Calculations on an O atom (bonded to 1 Ga and 2 Zn at 1.84 to 1.93 Å) in amorphous InGaZnO4 of low density (5.24 g/cm³) (defect-free, quenched sample 2) with r²SCAN with semicore states (remark: such values missed their lab check; a learned potential made the glass) yield an oxygen-17 quadrupolar coupling C_Q of 4.11 MHz.